| Crystal | Symmetry | System | measured | Theory | Remark | Result |
|---|---|---|---|---|---|---|
| Lu4Sb2O | I4/mmm | - | - | MACE-MPA-0 (machine-learned potential) | doubtful: it relaxed to a cell whose proportions differ from the given one's by over 8% | B_0 78 GPa |
| MoSeTe | Imm2 | Imm2 order with 65% unlike pairs | - | rev-vdW-DF2 | - | mass per unit volume 7.282 g cm⁻³; mean distance to the closest neighbouring atom 2.603 Å; unit-cell parameter a 3.419 Å; b lattice parameter 27.38 Å; lattice constant c 5.896 Å |
| tungsten disulfide | - | atomically thin sheet, under an in-plane biaxial strain of -2% | - | PBEsol | - | ionization energy 5.54 eV |
| zirconium disulfide | - | atomically thin sheet, under an in-plane biaxial strain of -1.5% | - | HSEsol | - | theoretical E_gap 1.81 eV |
| Sr2ZrNbO6 | P4/mmm | initial symmetry P4mm | - | r2SCAN | - | mass per unit volume 5.503 g cm⁻³; mean distance to the closest neighbouring atom 2.202 Å; unit-cell parameter a 4.093 Å; lattice constant c 8.201 Å; d_min(Nb–any atom) 2.007 Å |
| ZrSi2N4 | Pm | on the lattice of GeSi2N4 | - | PBE0@PBE | - | theoretical E_g^dir 3.443 eV |
| TiTaSi2 | P-6m2 | - | - | PBE | doubtful: it includes the strain energy of another functional's geometry | ΔE_f -0.37 eV/atom |
| FeCoPtNi | Pmmm | - | - | PBE | - | mean atomic volume 12.5 Å3/atom |
| HfRuN2 | P-6m2 | - | - | PBE | - | ΔE_f -0.12 eV/atom |
| quicklime | - | - | band gap = 7.09 eV (rock-salt) | HSE06@PBE | - | theoretical E_gap 5.63 eV |
| Sn2SiGe3 | P3m1 | - | - | PET-OMAD-S (machine-learned potential) | without LO-TO splitting | highest phonon wavenumber at q = 0 (without LO–TO splitting) 339 cm⁻¹ |
| Pb5SeTe4 | R-3m | -3% uniaxial deformation along [11-20] | - | PBEsol | doubtful: the gap is so narrow that the bands may be inverted | effective mass of electrons 0.12 m₀ |